DFT results

Q: What does PBEsol give for the (010) face of anticotunnite Li2O (4.6 Å thick layer)?
A: The γ_surf is 0.8 J m-2.

Q: What does PBEsol give for Ag_Pd (8-fold site) in trigonal Mg3Pd4Al2 (space group P-3m1, No. 164) (sublattice concentration 1/16)?
A: The substitution energy is 1.3 eV.

Task: estimate the MGGAC result for the (001) face of tetragonal TiTaGe (space group I4/mmm, No. 139) (7.1 Å thick layer).
Answer: WF 3.7 eV

Task: estimate the r²SCAN result for tetragonal Ti5Sb3 (space group I4/mcm, No. 140).
Answer: density of states within about 0.4 eV of the Fermi energy 0.915 states/eV per atom

Task: estimate the HISS result for the (10-10) face of hexagonal MnGe (space group P6/mmm, No. 191) (15.9 Å thick layer).
Answer: magnetic moment 1.8 μB per atom

Q: What does r²SCAN give for the (110) face of monoclinic HfTiGe4 (space group C2/m, No. 12) (5.9 Å thick layer) (remark: doubtful: it includes the strain energy of another functional's geometry)?
A: The γ_surf is 1.1 J m-2.

Q: What does HSE06 give for neutral Zn_Zr in hexagonal ZrZn3 (space group P6_3/mmc, No. 194) (zinc-rich, 24 atoms/cell) (remark: doubtful: it includes the strain energy of another functional's geometry)?
A: The ΔEf is 0.9 eV.

Task: estimate the PBEsol result for the (110) surface of Ru2AlSi (space group P4/mmm) (8.3 Å film) (remark: doubtful).
Answer: density of states within about 0.2 eV of the Fermi energy 0.645 states/eV per atom